DFT results

formula	space group	system	method	remark	result
a regular Si atom (as a self-trapping site) near the interface of HfO2/SiO2 on Si(001)	-	2.5 Å into the amorphous SiO2 from interface 4, the lower (001) face of Si against SiO2, at a site bonded to 4 O	HSE06	one site in one model; shallow levels aren't counted	charge state stable for all Fermi levels in the Si band gap 0.00 e
reaction Al(CH3)I* → AlI* + CH3* on Al-terminated D0₂₃-ZrAl3(110)	-	-	rev-vdW-DF2	-	d(Al–C) at the transition state for the bond being cleaved 2.51 Å; imaginary frequency of the transition state (magnitude, rigid slab) 90 1/cm; Q_ads^TS (Bader, net) -0.83 e; ZPE(TS) − ZPE(reactant state) -0.02 eV
monoclinic hafnia	P2_1/c	N atom occupying an O lattice site (NO), 3-coordinated O site, q = +4, 1 unpaired electron(s), off-site N resembling an interstitial next to a vacancy	HSE06	-	closest N···O contact distance among O atoms adjacent to N or to its site before relaxation 1.33 Å; N–O stretching force constant for the nearest O among the neighbors of N and of its initial site 30.2 eV/Å²; nitrogen–oxygen separation (2nd closest O atom neighbouring N or its initial position) 1.35 Å; N–O stretching force constant for the 2nd nearest O atom among the neighbors of N and of its initial site 25.3 eV/Å²; closest N···Hf contact distance among Hf atoms adjacent to N or to its site before relaxation 2.32 Å; N–Hf stretching force constant for the nearest Hf among the neighbors of N and of its initial site 3.8 eV/Å²
hexagonal titanium silicocarbide	P6_3/mmc	Y diffusion via vacancies, substitutional on the Si site, paired with V_Si	r2SCAN	this method missed its lab check	activation energy of diffusion at a fixed vacancy concentration 1.10 eV
Ru(CH2CHCHCH2)(CO)3(ads) → Ru(CH2CHCHCH2)(CO)2(ads) + CO(ads) on O-covered Ru(0001), initial O coverage 10.1 atoms nm⁻²	-	slab area 1.59 × 10⁻¹⁴ cm² per cell	rev-vdW-DF2	this method missed its lab check on clean surfaces' barriers; the barrier may be too high, as the path starts above the reactants' lowest state; the saddle has no imaginary mode on a rigid slab	transition-state energy referenced to the vapor-phase reactant -1.10 eV
wz-ZnO:Na,In with 16.7% Na and 16.7% In as percentages of all cation sites	-	fully relaxed, single Zn32Na8In8O48 SQS, single domain	r2SCAN+rVV10	this method missed its lab check; the gap is narrow, which makes responses unsure	piezoelectric strain constant d33 35.2 pm/V; piezoelectric strain constant d31 -14.5 pm/V; piezoelectric strain constant d15 -19.0 pm/V; film piezoelectric modulus d33,f under substrate clamping, along c 14.70 pm/V
reaction Al(N(CH3)2)(iPr-amd)* → Al(N(CH3)2)* + iPr-amd* on Al/Cu-terminated θ-CuAl2(101)	-	iPr-amd: N,N'-diisopropylacetamidinate	rev-vdW-DF2	this method puts whole depositions too far uphill	reaction energy E_rxn, non-interacting separate adsorbates 0.58 eV
clean p(2×2)-reconstructed Ge(100) surface with asymmetric dimers	-	band of the N-C stretch of CH3 bonded to N (mixed with the C-C stretch of CH3 bonded to C; the 3rd highest in wavenumber of 3 such; 3 modes per cell) at the reacting site after the step Hf(NEtMe)4 → Hf(NEtMe)3* + NEtMe*, computational cell 1.3 nm² in area	rev-vdW-DF2	the product may have lower forms	d_avg of the bonds involved in the stretching mode 1.473 Å
zinc-blende gallium(III) arsenide	-	Cl interstitial (Cl_i), q = +1	r2SCAN	rough, as an atom is too loosely held to be harmonic	Cl self-force constant along the softest principal axis 0.8 eV/Å²; Cl self-force constant in the principal direction of intermediate stiffness 5.5 eV/Å²; on-site IFC of Cl (stiffest axis) 17.7 eV/Å²
bare wurtzite ZnO(10-10) surface	-	surface Zn atom (bonded to 3 O, and to Br of the adsorbate; level with the adsorbate-free surface's top heavy atom; Zn-O 1.89 to 1.99 Å, Zn-adsorbate Br 2.59 Å) beside reacted HBr (split into Br (on Zn) and H (on O)), areal coverage of 0.75 per square nanometer	PBEsol ΔSCF on r2SCAN+rVV10 geometries	its lab check passed, but had no case like this; other products may be lower	Zn 2p3/2 CLS relative to the substrate component 0.32 eV
a-SiOₓ (x = 1.5, Si44O66 model)	-	reaction Si-O + H2 → Si-H + H-O of one molecule with one Si-O bond, at one 1.63 Å bond picked as typical, with the attacked Si bonded to 3 O and 1 Si, and the leaving O to 2 Si at an angle of 146° to the bond, with the molecule beside it, before it reacts	r2SCAN+rVV10	the glass is a bond-switching model	d(Si–O) between the attacked and leaving atoms 1.63 Å; Si(attacked)–H(attacking, from the molecule) distance 4.10 Å; distance between the attacking H of the molecule and the transferred H 0.74 Å; distance d(O–H) between the leaving and transferred atoms 2.48 Å
Si(OH)2F–OSi(OH)3 + H3O⁺(aq) (Si–O acid hydrolysis, SiO2 cluster model)	-	extra explicit waters: 2, etchant: 1 M, mechanism: associative	PBE0-D3(BJ)/SMD//B3LYP-D4	this method missed its lab check; probably too high, as the hydronium must stay beside the bond	overall free-energy barrier ΔG‡ (25 °C, largest climb from the reactants or any earlier minimum) 83.8 kJ/mol; log10 of the reaction rate per bond in 1/s from the Eyring equation at 25 °C with 1 M etchant -1.9